Simulation summary

| Compound | Space group | System | Functional | Remark | Result |
|---|---|---|---|---|---|
| monoclinic MnV2O6 | C2/m, no. 12 | neutral missing O atom (site 3 of 3), 27-atom cell | PBEsol | - | net spin moment of the cell 15 μB; largest spin moment on one atom 3.634 μB |
| trigonal ordered In0.75Ga0.25Te0.25Se0.75 | P3m1, no. 156 | I substituting for Se (site 1 of 3), 1 in 12 | r2SCAN+D3(BJ) | doubtful | net spin moment of the cell 0.108 μB; largest spin moment on one atom 0.008 μB |
| Si3Ge3N8 | Pm | In substituting for Ge (site 2 of 3), 1 in 6 | r2SCAN | doubtful: the moment doesn't fit the electron count, so bands are partly filled on this k-mesh | net spin moment of the cell 0.835 μB; largest spin moment on one atom 0.208 μB |
| Li2TaNbO6 | R3 | neutral Ta vacancy, 40-atom cell | PBE | - | net spin moment of the cell 4.999 μB; largest spin moment on one atom 0.821 μB |
| cubic AlSb | F-43m, no. 216 | neutral missing Sb atom, 54-atom cell | PBEsol | doubtful: the moment doesn't fit the electron count, so bands are partly filled on this k-mesh | net spin moment of the cell 0.750 μB; largest spin moment on one atom 0.048 μB |
| trigonal Ge3N4 | P31c, no. 159 | C substituting for N (site 4 of 4), 1 in 16 | LDA | - | net spin moment of the cell 1 μB; largest spin moment on one atom 0.251 μB |
| monoclinic ordered Cd0.5Zn0.5WO4 | P2, no. 3 | F substituting for O (site 2 of 4), 6.25% F | PBE | doubtful: the moment doesn't fit the electron count, so bands are partly filled on this k-mesh | net spin moment of the cell 0.750 μB; largest spin moment on one atom 0.384 μB |
| monoclinic ordered Ga1.5Al0.5O3 | Cm, no. 8 | Pb substituting for Ga (site 2 of 3), 1 in 9 | RPBE | doubtful | net spin moment of the cell 0.925 μB |